DFT results

Calculations on the neutral Zr vacancy (V_Zr) in HfZrN (Pmn2_1) (24-atom supercell) with GGA-PBEsol yield an electronic DOS in a window of about ±0.4 eV centered on the Fermi energy of 0.569 states/eV per atom.